Calculated properties

1. TiN(111), with a full layer of NH in the places of the next N, surface N atom (bonded to 3 Ti, and to Ti of the adsorbate; 0.2 Å above the adsorbate-free surface's top heavy atom) beside the adsorbed product of the step N-Ti(C5H5)(NMe2)2* + NH3 → N-Ti(C5H5)(NH2)(NMe2)* + HNMe2 (earlier: TiCp(NMe2)3 binds at N-H and loses NMe2 as HNMe2), coverage 1.08 per nm²: r²SCAN+rVV10 (remark: an idealized termination; the product may have lower forms) shortest bond length N-Ti 2.08 Å, longest bond length N-Ti 2.10 Å, bond length N-Ti (to the adsorbate) 1.94 Å
2. amorphous phase of In-Ga-Zn-O with 1:2:1 cation stoichiometry, O atom (neighbours Ga at 1.80 Å (which has 5 O), In at 2.13 Å (5 O), In at 2.25 Å (4 O); 3.41 Å from the defect) at an O vacancy with one H 3.9 Å away (charge -1; as H on metal; the missing O was bonded to 2 Ga and 1 Zn; the metals nearest to the vacant site are Ga at 1.3 Å, Ga at 2.1 Å, In at 2.1 Å, Ga at 3.3 Å and Ga at 3.4 Å): LAK on r²SCAN geometries (remark: such values missed their lab check; a learned potential made the glass; metals trap two of the electrons, and in HSE06 such forms are almost never as stable as charge +1) quadrupole coupling C_Q of ¹⁷O 3.22 MHz, field-gradient asymmetry η 0.71
3. α-cristobalite SiO2(101) with 4.9 Q3 silanols (single Si-OH) per nm², reaction O-Ti(C5H5)(NMe2)2* + O3 → O-Ti(NMe2)2(C5H5O3)* (oxidant's insertion; following O-H* + TiCp(NMe2)3 → O-Ti(C5H5)(NMe2)2* + HNMe2; the grafted Ti is bonded to one O of the surface), 1.63 nm² simulation cell: HSE06-D3(BJ)//r²SCAN+rVV10 (remark: not checked against measurements; an electron probably moves on adsorption; the surface has already gained unpaired spins) adsorption energy before reaction (negative if bound) -0.99 eV
4. wurtzite Al0.67Sc0.33N(0001) film sandwiched between two Mo(110) electrodes under short-circuit boundary conditions, 8 cation planes thick, ordered alloy with zigzag chains of the rarer cation, bcc Mo strained to fit the film, single domain, with 1/3 F added for each outermost cation at its top interface: LDA on r²SCAN+rVV10 geometries (remark: not checked against measurements; an interface reacted) difference between the polarities in the two interfaces' mean electron barrier (polarized up minus down) -0.05 eV, energy difference between the polarities (polarized up minus down) -0.05 J/m²
5. α-Al2O3 [R-3c], Ga on Al's site next to La on Al's site, charge +1, spin 1/2, about C1 symmetry, nucleus: Al with 6 O at 1.83 to 1.95 Å, 1.92 Å from the atom with the most spin: PBEsol on HSE06 geometries quadrupole coupling eQVzz/h of ²⁷Al 2.40 MHz, net spin on the atom (in its Voronoi cell) 0.002 electrons
6. rutile SnO2 [P42/mnm], Ga on Sn's site next to Nb on Sn's site, charge +1, spin 1/2, about Cs symmetry, nucleus: Sn with 6 O at 2.06 to 2.07 Å, 4.67 Å from the atom with the most spin: r²SCAN on HSE06 geometries (remark: the isotropic part lacks core polarization) isotropic ¹¹⁹Sn hyperfine coupling a 20.7 MHz, axial ¹¹⁹Sn hyperfine coupling b (A∥ = a + 2b) 0.46 MHz
7. clean (111) surface of rhodium, C atom (in C8H13Pt; bonded to 3 H and Pt; C-Pt 2.05 Å) of the adsorbed product of the step Pt(MeCp)Me3 → Pt(MeCp)Me2* + Me*, adsorbed at a surface density of 1.01 × 10¹⁴ per cm²: RPBE ΔSCF on r²SCAN+rVV10 geometries (remark: its lab check passed, but had no case like this; the product may have lower forms; a charge-transfer final state, so the main line may lie higher) core-level C 1s binding energy (from the Fermi level, calibrated to one measured line) 283.41 eV
8. 2L InS with GaSe-type layers in antiparallel orientation and AbbA CbbC registry, stacking written from the bottom layer up, anion sites capitalized: rev-vdW-DF2 (remark: not checked against measurements) energy relative to AbbA BaaB stacking -3.12 meV per unit cell, interlayer spacing between the facing atomic planes 2.877 Å, interlayer shear mode of rigid layers 16.3 cm-1, interlayer breathing mode of rigid layers 25.7 cm-1
9. bcc Mo Σ5 (210)[001] symmetrical tilt grain boundary with V impurity, 1 solute atom per 0.89 nm²: DFT (PBEsol) (remark: only its sign in r2SCAN was checked against measurements; the fracture surfaces are metastable) Rice-Wang change in the work of separation per solute atom (negative if embrittling) (solute at its most stable site on either fracture surface) -0.08 eV
10. Rh at the coincidence interface of Cu(111) with bcc Ta(110), 0.78 nm² of interface per solute atom, supercell with 14:10 surface cells, rotation angle 10.2°, in-plane strains in Ta of 3.1% and -2.7%: r2SCAN meta-GGA (remark: not checked against measurements; an idealized interface, with no sites tried inside the Ta; the conductor would break within itself first) free-surface segregation energy from a substitutional site in bulk Cu (negative if bound) (solute on the Ta fracture surface) -1.04 eV
11. ordered Sc0.125Al0.875N [No. 8], Ar interstitial, atomically ordered alloy: DD-RSH-CAM (remark: the carriers may be the host's own; a lower state may be missing; a charge may not be stable; not converged with the cell's size; this method missed its lab check on levels) emission width at 300 K (electron capture at charge +1) 0.73 eV
12. the gas-phase dissociative ionization e⁻ + Cr(C2H4)(CO)4 → Cr(CO)4 + C2H4⁺ + 2 e⁻: B2GP-PLYP-D3(BJ)//ωB97X-D3(BJ) (remark: not checked against measurements) thermochemical threshold energy at 0 K 11.86 eV
13. BN (boron nitride) [No. 216], substitutional C impurity at the B site next to a B vacancy, charge -1, spin 1/2, about Cs symmetry, nucleus: B with 4 N at 1.52 to 1.59 Å, 1.52 Å from the atom with the most spin, mean of 2 alike: HSE06 hybrid DFT (remark: in a test radical the isotropic part was over 25% off the all-electron value) principal ¹¹B hyperfine value (smallest in size) -12.6 MHz, principal ¹¹B hyperfine value (middle in size) -21.3 MHz, principal ¹¹B hyperfine value (largest in size) -22.0 MHz, core-polarization part of the isotropic ¹¹B hyperfine coupling 1.98 MHz
14. C_O with added H near the a-HfO2/a-InGaZnO4 interface, 3.1 angstroms inside the InGaZnO4 (amorphous) from interface 1: HISS (remark: one site in one model; a metastable level in HSE06; the glass itself may hold the carrier; the passivant doesn't stay bonded at the defect; includes a wider rearrangement of the stack; its depth differs with its charge; the same calculation in HSE06 missed its lab check) transition level above valence band of amorphous InGaZnO4 (+4/+3) 2.95 eV, transition level above valence band of amorphous InGaZnO4 (0/-1) 2.74 eV
15. Sn-substituted ZrO2 with the tetragonal P42/nmc structure and an Sn cation fraction of 6.25%, in-plane lattice fixed to the polar phase's (111) plane at -2% biaxial strain, most stable orientation of this phase, one Zr30Sn2O64 special quasirandom structure: DFT (PBEsol) (remark: the same calculation in r2SCAN+rVV10 missed its lab check; the tetragonal cell has distorted in this method) energy relative to the polar Pca21 film -2.5 meV per formula unit
16. gaseous Ga(OH)(Me-amd)2⁻, doublet, rearranged, anion of: bis(N,N'-dimethylacetamidinato)(hydroxo)gallium: ωB97X-D3(BJ) (remark: the ion is at best metastable) Hirshfeld charge on the Ga atom 0.29 e, Hirshfeld spin population on the Ga atom 0.67
17. amorphous Ga-Zn mixed oxide with a molar Ga-to-Zn ratio of 5:1, in the absence of defects: r²SCAN with semicore states (remark: such values missed their lab check; a learned potential made the glass) mean size of the quadrupole coupling C_Q of ⁶⁷Zn (highest of 8 quenched samples) 24.4 MHz, scatter (1σ) of the mean size of the quadrupole coupling C_Q of ⁶⁷Zn (over 8 quenched samples) 2.3 MHz, mean size of the quadrupole coupling C_Q of ⁷¹Ga (mean over 8 quenched samples) 17.9 MHz, mean size of the quadrupole coupling C_Q of ⁷¹Ga (lowest of 8 quenched samples) 16.6 MHz, mean size of the quadrupole coupling C_Q of ⁷¹Ga (highest of 8 quenched samples) 19.3 MHz, scatter (1σ) of the mean size of the quadrupole coupling C_Q of ⁷¹Ga (over 8 quenched samples) 0.9 MHz
18. amorphous In-Ga-Zn oxide (In:Ga:Zn = 1:3:6), O atom (bonded to 3 Zn; 3.11 Å from the defect) at an O vacancy holding one H (charge -1; as H on metal; the missing O was bonded to 2 Ga and 1 Zn; nearest metals Ga at 1.7 Å, Zn at 1.9 Å, Ga at 2.5 Å, Zn at 3.2 Å and Ga at 3.3 Å): r2SCAN meta-GGA (remark: not checked against measurements; a learned potential made the glass; it may ionize in a larger cell; metals trap two of the electrons, and in HSE06 such forms are almost never as stable as charge +1; without the cell's charged background, about 0.2 eV higher per unit of positive charge; with the core hole its sign may differ) initial-state O 1s binding-energy shift (relative to its element's mean in the defect-free film) -0.68 eV, initial-state O 1s binding-energy shift (relative to the same atom without the defect) -0.03 eV
19. N2O* → N2* + O* on ethylbenzene-precovered Ru(0001) (1.3 molecules/nm²), 1.59 nm² cell, PhEt: ethylbenzene: optB88-vdW//rev-vdW-DF2 (remark: not checked against measurements) reaction energy (each species adsorbed separately) -2.75 eV
20. metal-insulator-metal stack (amorphous HfO2, TiN(001) electrodes), Ti atom (bonded to 6 N at 2.08 to 2.37 Å; bonded to the added N; in the electrode's outer plane) at N on O's site (2.4 Å into the amorphous HfO2 from the electrode's outer plane) in a stack: PBEsol ΔSCF on r²SCAN geometries (remark: atoms' shifts narrowly missed their lab check; one small model of the interface; the stack has a lower, rebuilt form; includes a wider rearrangement of the stack) core-level Ti 2p binding-energy shift (relative to the same atom without the defect) -0.08 eV, initial-state part of the Ti 2p shift (relative to the same atom without the defect) -0.07 eV, final-state (screening) part of the Ti 2p shift (relative to the same atom without the defect) -0.01 eV
21. the aqueous cleavage of the Si-C bond of SiF3-CH2Si(OH)3 (a cluster model of SiC or SiCO) by water, 3 further explicit waters, in pure water, associative path: ωB97M-V/SMD//B3LYP-D4 (remark: this method missed its lab check) Gibbs energy barrier at 25 °C (largest rise from the reactants or any minimum reached first) 154.6 kJ/mol, log10 of the Eyring rate per bond in s⁻¹ (25 °C, in pure water) -14.3
22. bilayer of MoSiGeN4 (N-Ge-N-Mo-N-Si-N from the bottom) on WSi2N4 sliding from AbBcBbA BaAcAaB to AbBcBbA CbBaBbC stacking, stacking written from the bottom layer up, anion sites capitalized, lattice mismatch fully accommodated by strain: HSE06-D3(BJ) on r²SCAN+rVV10 geometries (remark: not checked against measurements) change in the electrostatic potential step (vacuum above minus below) -81.3 mV, switchable 2D polarization (half the magnitude of the change in the vertical dipole per area) 0.360 pC/m
23. zinc-blende Si0.5Ge0.5, substitutional Mn impurity at the Si site, an ordered alloy, charge -1, spin 2, about Cs symmetry, nucleus: Mn with 4 Ge at 2.46 to 2.52 Å, part of the defect and with the most spin: HSE06 hybrid DFT (remark: transition-metal guests' couplings missed their lab check; may be spin-contaminated; the orbital term is left out, and may be large) principal ⁵⁵Mn hyperfine value (smallest in size) -38.3 MHz, principal ⁵⁵Mn hyperfine value (middle in size) -42.9 MHz, principal ⁵⁵Mn hyperfine value (largest in size) -71.1 MHz, core-polarization part of the isotropic ⁵⁵Mn hyperfine coupling -264 MHz
24. reaction Zn(C2H5)(dmap)* → Zn(C2H5)* + dmap* on Ni(111), dmap: 1-dimethylamino-2-propoxide: optB88-vdW//rev-vdW-DF2 (remark: this method puts whole depositions too far uphill) reaction energy (each species adsorbed separately) -0.34 eV
25. am-Ga2O3, O atom (bonded to 3 Ga; 3.41 Å from the defect) at an O vacancy holding one H (charge -1; as H on metal; the missing O was bonded to 3 Ga; nearest metals Ga at 1.4 Å, Ga at 1.5 Å, Ga at 2.6 Å, Ga at 2.8 Å and Ga at 3.4 Å): HSE06 on r²SCAN geometries (remark: such values missed their lab check; a learned potential made the glass; the structure isn't a minimum in HSE06; metals trap two of the electrons) quadrupole coupling C_Q of ¹⁷O 6.23 MHz
26. ferroelectric orthorhombic hafnia, substitutional Al impurity at the Hf site next to a substitutional Y impurity at the Hf site, charge -1, spin 1/2, about C1 symmetry, nucleus: Y with 7 O at 2.13 to 2.56 Å, part of the defect, 2.56 Å from the atom with the most spin: DD-PBE0 on HSE06 geometries (remark: this charge is never the stable one; the electron may be partly the host's own) net spin on the atom (in its Voronoi cell) 0.002 electrons
27. clean (111) surface of copper, surface Cu atom (bonded to 9 Cu, and to N of the adsorbate; 0.1 Å above the adsorbate-free surface's top heavy atom; one of 2 alike) beside the adsorbed product of the step N2H4 → NHNH2* + H* (N2H4 dissociates at a bond to H), adsorbed at a surface density of 1.14 × 10¹⁴ per cm²: RPBE ΔSCF on r²SCAN+rVV10 geometries (remark: the product may have lower forms) core-level Cu 2p3/2 binding energy (from the Fermi level, calibrated to one measured line) 932.56 eV, core-level Cu 2p3/2 binding-energy shift (relative to the substrate's own line) -0.26 eV
28. C (carbon) [No. 227], Au at a substitutional site, charge -1, spin 1, about C3v symmetry, nucleus: C with 4 C at 1.51 to 1.55 Å, 3.99 Å from the atom with the most spin, mean of 3 alike: HSE06 hybrid DFT isotropic ¹³C hyperfine coupling a 11.0 MHz, axial ¹³C hyperfine coupling b (A∥ = a + 2b) 1.20 MHz, net spin on the atom (in its Voronoi cell) 0.019 electrons, net s spin on the atom (in its PAW sphere) 0.003 electrons, net p spin on the atom (in its PAW sphere) 0.011 electrons
29. amorphous phase of In-Ga-Zn-O with 10:1:1 cation stoichiometry, In atom (bonded to 5 O; 3.79 Å from the defect) at an O vacancy with one H 2.1 Å away (charge -1; as H on metal; the missing O was bonded to 3 In and 1 Zn; the metals nearest to the vacant site are In at 1.6 Å, In at 1.8 Å, Zn at 2.4 Å, In at 2.8 Å and In at 3.5 Å): LAK on r²SCAN geometries (remark: such values missed their lab check, which had only other elements; a learned potential made the glass; it may ionize in a larger cell; metals trap two of the electrons, and in HSE06 such forms are almost never as stable as charge +1) quadrupole coupling C_Q of ¹¹⁵In -355 MHz
30. regular Al-O bond near the interface of Al2O3-covered In0.5Ga0.5As(001) (As-terminated), 1.0 Å into the amorphous Al2O3 from interface 1, the upper As-terminated (001) face of In0.5Ga0.5As against Al2O3, total charge 0, reaction: Al-O + HCl → Al-Cl + H-O: RPBE + transition-state theory with a kT/h prefactor (remark: one path at one site in one model; the bonds that change differ from those named; an end point may not be fully relaxed; more than one step, with one saddle converged; not checked against measurements) log10 of the zero-point-corrected reverse rate per second (at 125 °C) -7.8, log10 of the zero-point-corrected reverse rate per second (at 400 °C) 0.9
31. aqueous reaction in which water, with the help of ethane-1,2-diamine, splits the Si–C bond of Si(OSiH3)2(OH)–CH3 (a cluster model of a low-dielectric-constant organosilicate), with 3 extra explicit water molecules and 1 M etchant, via an associative route: LC-ωPBE-D3(BJ)/SMD//B3LYP-D4 (remark: this method missed its lab check) Gibbs energy barrier at 25 °C (largest rise from the reactants or any minimum reached first) 160.1 kJ/mol, log10 of the Eyring rate per bond in s⁻¹ (25 °C, 1 mol/L of etchant) -15.3
32. CdTe (cadmium telluride), substitutional Ta impurity at the Cd site, spin-polarized, total moment 1 μB at charge state +2 and 2 μB at charge state +1: HISS (remark: such values missed their lab check) vertical emission energy if radiative (electron capture at charge +2) 1.08 eV, vertical photoionization energy (electron release from charge +1) 1.66 eV, vertical emission energy if radiative (hole capture at charge +1) 0.19 eV, vertical photoionization energy (hole release from charge +2) 0.77 eV